DFT results

non-crystalline SiO₂ carrying 4.1 Si-CH₃ moieties per nm², etch step (*O)2Si(CH3)2 + HF(g) + NH3(g) → (*O)2SiF(CH3) + CH4(g) + NH3(g) (HF replacing CH3, with NH3 as the proton's relay), cleavage of the 1.84 Å bond of the Si initially coordinated by O at 1.64 and 1.65 Å and C at 1.84 and 1.85 Å, cell area 1.45 nm²
functional: r2SCAN+rVV10
remark: may include the release of crowding strain; one patch of a glass that a learned potential made; one site of one small amorphous model
length of the new Si-F bond in the product: 1.60 Å